We ran r²SCAN on CaCu4Al2 in I4/mmm and found that its bandwidth of hyperbolic dispersion is 0.00 eV and its mean imaginary part of the interband dielectric function from 800 to 2500 nm is 40.
We ran r²SCAN on Mg2Cu2Zn in Immm and found that its first-neighbor distance r(Cu–Cu) is 2.41 Å, its minimum Cu–Zn interatomic distance is 2.42 Å and its minimum Mg–Cu interatomic distance is 2.71 Å.
We ran r2SCAN shifted to the HSE06 gap + SOC on HfH2Po in R3m and found that its no(589 nm) is 3.15 and its index of refraction for c-polarized light (589 nm) is 4.14.
We ran r²SCAN on CaInGe in C2/m and found that its mean Bader atomic volume of calcium is 15.1 Å³, its mean Bader atomic volume of indium is 28.1 Å³ and its mean Bader atomic volume of germanium is 30.3 Å³.
When Tl3Pb2BiSe6 in C2/m is calculated with r2SCAN+rVV10, the ωp is 3.42 eV, the RMS Fermi velocity is 5.32 ×10⁵ m/s, the bulk resistivity × electron mean free path is 23.6 ×10⁻¹⁶ Ω m², the lowest free-carrier plasma energy is 3.34 eV, the highest plasma frequency ωp in any direction is 3.49 eV and the resistivity × MFP along the best axis is 22.3 ×10⁻¹⁶ Ω m².
We ran r²SCAN on Cu3NbSe2S2 in Cmm2 and found that its volume is 21.6 Å3/atom.
When CaNbRh2 in P4/mmm is calculated with r²SCAN, the second-order elastic constant C11 is 191 GPa, the second-order elastic constant C12 is 104 GPa, the second-order elastic constant C13 is 68.1 GPa, the second-order elastic constant C33 is 177 GPa, the second-order elastic constant C44 is 36.6 GPa and the second-order elastic constant C66 is 44.9 GPa.
We ran r²SCAN on CaAl2Sb2O7 in R32 and found that its EFG tensor eigenvalue Vzz for Ca is -1.60 ×10²¹ V/m², its asymmetry parameter of the electric field gradient at Ca is 0.00, its Ca quadrupolar coupling constant CQ (absolute value) is 1.58 MHz, its highest-frequency Ca NQR line is 0.338 MHz, its EFG tensor eigenvalue Vzz for Al is -0.25 ×10²¹ V/m² and its asymmetry parameter of the electric field gradient at Al is 0.00.
When ordered BaAu2Sn0.5Ge1.5 in P-4m2 is calculated with r²SCAN, the second-order elastic constant C11 is 106 GPa, the second-order elastic constant C12 is 44.0 GPa, the second-order elastic constant C13 is 62.4 GPa, the second-order elastic constant C33 is 104 GPa, the second-order elastic constant C44 is 33.9 GPa and the second-order elastic constant C66 is 24.8 GPa.
When Sc3Al3C in Fd-3m is calculated with r²SCAN, the g(EF) is 0.61 per eV per atom.
When Fe5Sn in P-3m1 is calculated with r²SCAN, the ωp is 5.39 eV, the RMS Fermi velocity is 5.08 ×10⁵ m/s, the bulk resistivity × electron mean free path is 11.4 ×10⁻¹⁶ Ω m², the lowest free-carrier plasma energy is 4.97 eV, the highest plasma frequency ωp in any direction is 5.59 eV and the resistivity × MFP along the best axis is 10.5 ×10⁻¹⁶ Ω m².
We ran r²SCAN on ScAg2Ga in P6_3/mmc and found that its heat of formation is -0.25 eV atom⁻¹.